First-principles data

## zinc-blende Ge<sub>0.5</sub>Si<sub>0.5</sub>, Ru incorporated on the Si sublattice (Ru<sub>Si</sub>)
r2SCAN meta-GGA results
remark: the spin is unsure
unpaired electron count at charge 0: 0.0
unpaired electron count at charge -1: 1
m<sub>loc</sub>(Ru), q = -1, PAW-sphere projection: 0.42 μB

## 3C-silicon carbide [No. 216], C-site Mn
r2SCAN meta-GGA results
unpaired electron count at charge +2: 3
unpaired electron count at charge +1: 2
unpaired electron count at charge 0: 1
m<sub>loc</sub>(Mn), q = +2, PAW-sphere projection: 2.54 μB
m<sub>loc</sub>(Mn), q = +1, PAW-sphere projection: 1.93 μB
m<sub>loc</sub>(Mn), q = 0, PAW-sphere projection: 1.22 μB